Computed values

Crystal, System, Functional, Remark, Result
N on O's site near the interface of amorphous HfO2 on amorphous SiO2, "1.3 Å into the amorphous HfO2 from interface 1, at a site bonded to 3 Hf", TASK, one site in one model; includes a wider rearrangement of the stack; the same calculation in HSE06 missed its lab check, (+2/-1) charge transition level above the VBM of amorphous HfO2 1.40 eV
H interstitial near the amorphous HfO2/amorphous Al2O3 interface, "site in a-Al2O3 at 1.1 Å from interface no. 1, bound to 1 O in the +1 state and to 1 Al plus 1 Hf in the -1 state", HISS, one site in one model; a metastable level in HSE06; the same calculation in HSE06 missed its lab check, (0/-1) charge transition level above the VBM of amorphous HfO2 2.65 eV
As on Ga's site near the interface of HfO2 on GaAs(110), "4.9 Å into the GaAs from interface 2, the lower (110) face of GaAs against HfO2, at a site bonded to 4 As", HSE06, one site in one model; this method missed its lab check, "(+1/0) charge transition level above the VBM of amorphous HfO2 3.80 eV; trap depth below the conduction band of amorphous HfO2, +1/0 transition 1.76 eV; 0/-2 trap level above the GaAs valence band edge 1.25 eV; depth of the (0/-2) level below the GaAs conduction band minimum 0.00 eV; (0/-2) charge transition level above the VBM of amorphous HfO2 4.41 eV; trap depth below the conduction band of amorphous HfO2, 0/-2 transition 1.15 eV"